tetragonal ordered GaAs$_{0.5}$Sb$_{0.5}$ [P4/nmm, tetragonal] / DFT-HSE06 (remark: doubtful: it includes the strain energy of another functional's geometry) / heat of formation 0.01 eV per atom
LaRh2NiB [P4/mmm] / DFT-PBEsol / heat of formation -0.60 eV per atom
cubic Ca$_3$GeO$_5$ [P$\bar{4}$3m, cubic] / DFT-HSE06 / heat of formation -2.60 eV per atom
AlB2P2Sb [P3m1] / DFT (LDA) / heat of formation -0.02 eV per atom
Cs2MgSnTe4 [I-42m] / TPSS / heat of formation -0.83 eV per atom
MgTiGa6 [P4/mmm] / r²SCAN+D3(BJ) / heat of formation -0.20 eV per atom
monoclinic AlB$_3$SbAs$_3$ [Pm, monoclinic] / SCAN (remark: doubtful: it includes the strain energy of another functional's geometry) / heat of formation 0.04 eV per atom
triclinic KSnSeS$_2$ [P1, triclinic] / rev-vdW-DF2 (remark: doubtful: it includes the strain energy of another functional's geometry) / heat of formation -0.73 eV per atom